Simulation summary

With r2SCAN, we obtain for B7 Fe1 Zr3 (space group Cmcm) a calculated band gap Eg of 0.00 eV.
Calculations on C22H22N2O6 (space group P-1) with r²SCAN+rVV10 yield a calculated band gap Eg of 3.97 eV.